Calculated properties

- Zn3AuLa2 (Pmm2): r²SCAN ε″ (interband, 3 eV) 6.2, ε″ (interband, 5 eV) 7.1
- Rh2HfY (P4/mmm): r²SCAN ε″ (interband, 0.5 eV) 49, ε″ (interband, 0.75 eV) 28, ε″ (interband, 1 eV) 20, ε″ (interband, 1.25 eV) 16, ε″ (interband, 1.5 eV) 15, ε″ (interband, 2 eV) 9.9
- Ca2Pd2Cd (Immm): r²SCAN ε″ (interband, 0.5 eV) 41, ε″ (interband, 0.75 eV) 30, ε″ (interband, 1 eV) 21, ε″ (interband, 1.25 eV) 12, ε″ (interband, 1.5 eV) 10, ε″ (interband, 2 eV) 9.8
- Ca2PdCu4Ge3 (P-4m2): r²SCAN ε″ (interband, 0.5 eV) 85, ε″ (interband, 0.75 eV) 44, ε″ (interband, 1 eV) 30, ε″ (interband, 1.25 eV) 21, ε″ (interband, 1.5 eV) 18, ε″ (interband, 2 eV) 12
- Sn3InSr2 (Cm): r²SCAN ε″ (interband, 0.5 eV) 44, ε″ (interband, 0.75 eV) 34, ε″ (interband, 1 eV) 27, ε″ (interband, 1.25 eV) 28, ε″ (interband, 1.5 eV) 31, ε″ (interband, 2 eV) 21
- Ga2Pt2PdAc (P-3m1): r²SCAN ε″ (interband, 3 eV) 7.9, ε″ (interband, 5 eV) 6.5
- Zn2NiLa (R3m): r²SCAN ε″ (interband, 3 eV) 11, ε″ (interband, 5 eV) 6.1
- PtCr4W (F-43m): r²SCAN ε″ (interband, 3 eV) 22, ε″ (interband, 5 eV) 15
- Ni2ScGe (Cmcm): r²SCAN ε″ (interband, 0.5 eV) 26, ε″ (interband, 0.75 eV) 34, ε″ (interband, 1 eV) 30, ε″ (interband, 1.25 eV) 34, ε″ (interband, 1.5 eV) 28, ε″ (interband, 2 eV) 18
- Al4Ga4Zn (I4/mmm): r²SCAN ε″ (interband, 3 eV) 5.3, ε″ (interband, 5 eV) 1.0
- PdSc2S (Cmcm): r²SCAN ε″ (interband, 3 eV) 9.6, ε″ (interband, 5 eV) 6.5
- SnPt5Mg2 (Pbam): r²SCAN ε″ (interband, 3 eV) 12, ε″ (interband, 5 eV) 6.4
- ZnHf2N (R-3m): r²SCAN ε″ (interband, 3 eV) 9.9, ε″ (interband, 5 eV) 5.8
- AlY2B2 (Cmmm): r²SCAN ε″ (interband, 3 eV) 17, ε″ (interband, 5 eV) 6.4
- Zr6ZnN4 (Cmcm): r²SCAN ε″ (interband, 0.5 eV) 59, ε″ (interband, 0.75 eV) 39, ε″ (interband, 1 eV) 34, ε″ (interband, 1.25 eV) 32, ε″ (interband, 1.5 eV) 28, ε″ (interband, 2 eV) 17
- AuIrMg5 (P4/mmm): r²SCAN ε″ (interband, 0.5 eV) 39, ε″ (interband, 0.75 eV) 31, ε″ (interband, 1 eV) 34, ε″ (interband, 1.25 eV) 34, ε″ (interband, 1.5 eV) 25, ε″ (interband, 2 eV) 13
- SnZrAu2 (P4/mmm): r²SCAN ε″ (interband, 3 eV) 15, ε″ (interband, 5 eV) 11
- GaTiSc2N (P4/mmm): r²SCAN ε″ (interband, 3 eV) 16, ε″ (interband, 5 eV) 6.8
- SbAs2P (P4mm): r²SCAN ε″ (interband, 0.5 eV) 205, ε″ (interband, 0.75 eV) 250, ε″ (interband, 1 eV) 110, ε″ (interband, 1.25 eV) 52, ε″ (interband, 1.5 eV) 36, ε″ (interband, 2 eV) 28
- IrCo4Hf (F-43m): r²SCAN ε″ (interband, 0.5 eV) 119, ε″ (interband, 0.75 eV) 82, ε″ (interband, 1 eV) 64, ε″ (interband, 1.25 eV) 33, ε″ (interband, 1.5 eV) 35, ε″ (interband, 2 eV) 19
- AlAu5Cu4 (P4/mmm): r²SCAN ε″ (interband, 0.5 eV) 109, ε″ (interband, 0.75 eV) 51, ε″ (interband, 1 eV) 23, ε″ (interband, 1.25 eV) 15, ε″ (interband, 1.5 eV) 9.9, ε″ (interband, 2 eV) 6.6
- Sr6In2O (Fm-3m): r²SCAN ε″ (interband, 3 eV) 4.0, ε″ (interband, 5 eV) 4.3
- Al2PdLa8 (C2/m): r²SCAN ε″ (interband, 3 eV) 11, ε″ (interband, 5 eV) 4.9
- Ga4Nb2Y (I4/mmm): r²SCAN ε″ (interband, 0.5 eV) 33, ε″ (interband, 0.75 eV) 38, ε″ (interband, 1 eV) 30, ε″ (interband, 1.25 eV) 24, ε″ (interband, 1.5 eV) 17, ε″ (interband, 2 eV) 17
- BaPdGaSn (R3m): r²SCAN ε″ (interband, 0.5 eV) 17, ε″ (interband, 0.75 eV) 13, ε″ (interband, 1 eV) 19, ε″ (interband, 1.25 eV) 27, ε″ (interband, 1.5 eV) 17, ε″ (interband, 2 eV) 12
- InZn2Rh4V (P4/mmm): r²SCAN ε″ (interband, 3 eV) 20, ε″ (interband, 5 eV) 6.8
- La3Ga8 (Immm): r²SCAN ε″ (interband, 3 eV) 18, ε″ (interband, 5 eV) 8.3
- Co2ScB2 (I4/mmm): r²SCAN ε″ (interband, 3 eV) 9.4, ε″ (interband, 5 eV) 7.4
- TiCo6Si6 (P6/mmm): r²SCAN ε″ (interband, 0.5 eV) 66, ε″ (interband, 0.75 eV) 34, ε″ (interband, 1 eV) 27, ε″ (interband, 1.25 eV) 28, ε″ (interband, 1.5 eV) 23, ε″ (interband, 2 eV) 13
- IrLa4PS2 (P2/m): r2SCAN+rVV10 ε″ (interband, 0.5 eV) 28, ε″ (interband, 0.75 eV) 12, ε″ (interband, 1 eV) 5.4, ε″ (interband, 1.25 eV) 3.4, ε″ (interband, 1.5 eV) 3.5, ε″ (interband, 2 eV) 3.7
- Sn2Au4AgBa (R-3m): r²SCAN ε″ (interband, 0.5 eV) 35, ε″ (interband, 0.75 eV) 49, ε″ (interband, 1 eV) 59, ε″ (interband, 1.25 eV) 38, ε″ (interband, 1.5 eV) 25, ε″ (interband, 2 eV) 18
- La2YS3 (I4/mmm): r²SCAN ε″ (interband, 3 eV) 2.0, ε″ (interband, 5 eV) 4.3